First-principles data

The N-vacancy pair (N_{P}–V_{P}) in indium phosphide (InP) (charge -1, C1 symmetry, atom: the defect's N, with 4 In as neighbours) was studied in r²SCAN, where its largest principal self-force constant with all other atoms frozen equals 10.2 eV/Å², its on-site IFC (intermediate axis, other atoms fixed) equals 9.59 eV/Å² and its self-force constant along the softest principal axis with the rest of the lattice frozen equals 7.60 eV/Å².

O on C's site next to interstitial H in 3C-SiC in F-43m (3C polytype, charge +1, C2v symmetry, atom: the defect's H, with 2 Si and 1 O as neighbours) was studied in r²SCAN, where its largest principal self-force constant with all other atoms frozen equals 12.3 eV/Å², its on-site IFC (intermediate axis, other atoms fixed) equals 5.22 eV/Å², its self-force constant along the softest principal axis with the rest of the lattice frozen equals 3.36 eV/Å² and its harmonic ZPE(H) − ZPE(D) equals 71 meV.

Within r²SCAN, an O interstitial defect (O_{i}) in gallium nitride (GaN) (charge -2, C3v symmetry, atom: the defect's O, with 3 Ga and 1 N as neighbours) is found to have a largest principal self-force constant with all other atoms frozen of 22.1 eV/Å², an on-site IFC (intermediate axis, other atoms fixed) of 21.4 eV/Å² and a self-force constant along the softest principal axis with the rest of the lattice frozen of 14.0 eV/Å².

The Be-Si pair (Be_{Al}–Si_{Al}) in aluminum arsenide (AlAs) (charge 0, Cs symmetry, atom: the defect's Si, with 4 As as neighbours) was studied in r²SCAN, where its largest principal self-force constant with all other atoms frozen equals 12.3 eV/Å², its on-site IFC (intermediate axis, other atoms fixed) equals 11.8 eV/Å² and its self-force constant along the softest principal axis with the rest of the lattice frozen equals 11.6 eV/Å².

A vacancy of Y next to interstitial H in cubic Y2O3 in Ia-3 (charge -2, C1 symmetry, atom: the defect's H, with 1 O as neighbours) was studied in r²SCAN, where its largest principal self-force constant with all other atoms frozen equals 44.7 eV/Å², its on-site IFC (intermediate axis, other atoms fixed) equals 2.39 eV/Å², its self-force constant along the softest principal axis with the rest of the lattice frozen equals 1.33 eV/Å² and its harmonic ZPE(H) − ZPE(D) equals 86 meV.

Within r²SCAN, the B-vacancy pair (B_{Mg}–V_{O}) in magnesium oxide (MgO) (charge +1, Cs symmetry, atom: the defect's B, with 2 O and 3 Mg as neighbours) is found to have a largest principal self-force constant with all other atoms frozen of 28.9 eV/Å², an on-site IFC (intermediate axis, other atoms fixed) of 23.3 eV/Å² and a self-force constant along the softest principal axis with the rest of the lattice frozen of 10.2 eV/Å².

The N-H pair (N_{O}–H_{i}) in theta-alumina in C2/m (charge 0, at a 3-fold site of O, Cs symmetry, atom: the defect's N, with 1 H and 3 Al as neighbours) was studied in r²SCAN, where its largest principal self-force constant with all other atoms frozen equals 50.9 eV/Å², its on-site IFC (intermediate axis, other atoms fixed) equals 31.7 eV/Å² and its self-force constant along the softest principal axis with the rest of the lattice frozen equals 18.2 eV/Å².

Be on Al's site next to interstitial H in wurtzite AlN in P63mc (charge 0, C3v symmetry, atom: the defect's Be, with 3 N, 1 H and 3 Al as neighbours) was studied in r²SCAN, where its largest principal self-force constant with all other atoms frozen equals 13.5 eV/Å², its on-site IFC (intermediate axis, other atoms fixed) equals 13.5 eV/Å² and its self-force constant along the softest principal axis with the rest of the lattice frozen equals 8.84 eV/Å².

The Be-Si pair (Be_{Ga}–Si_{In}) in CuAu-I ordered InGaAs2 in P-4m2 (In and Ga in alternate (001) planes (the real alloy is mostly random), charge 0, C1 symmetry, atom: the defect's Be, with 4 As as neighbours) was studied in r²SCAN, where its largest principal self-force constant with all other atoms frozen equals 6.36 eV/Å², its on-site IFC (intermediate axis, other atoms fixed) equals 5.61 eV/Å² and its self-force constant along the softest principal axis with the rest of the lattice frozen equals 4.15 eV/Å².

N on O's site next to Y on Zr's site in HfZrO4 in Pc (polar orthorhombic phase, Hf and Zr in alternate (001) planes, charge +2, at a 3-fold site of O, C1 symmetry, atom: the defect's N, with 2 O and 2 Hf as neighbours) was studied in r²SCAN (remark: the structure may be metastable in r2SCAN), where its largest principal self-force constant with all other atoms frozen equals 33.7 eV/Å², its on-site IFC (intermediate axis, other atoms fixed) equals 17.0 eV/Å² and its self-force constant along the softest principal axis with the rest of the lattice frozen equals 15.3 eV/Å².

Within r²SCAN, C on O's site next to F on O's site in bixbyite In2O3 in Ia-3 (charge +1, C1 symmetry, atom: the defect's C, with 1 O and 3 In as neighbours) is found to have a largest principal self-force constant with all other atoms frozen of 19.9 eV/Å², an on-site IFC (intermediate axis, other atoms fixed) of 14.0 eV/Å² and a self-force constant along the softest principal axis with the rest of the lattice frozen of 10.3 eV/Å².

Within r²SCAN, Si on Zr's site next to interstitial F in monoclinic ZrO2 in P21/c (charge -1, C1 symmetry, atom: the defect's Si, with 1 F, 3 O and 1 Zr as neighbours) is found to have a largest principal self-force constant with all other atoms frozen of 62.2 eV/Å², an on-site IFC (intermediate axis, other atoms fixed) of 52.9 eV/Å² and a self-force constant along the softest principal axis with the rest of the lattice frozen of 41.9 eV/Å².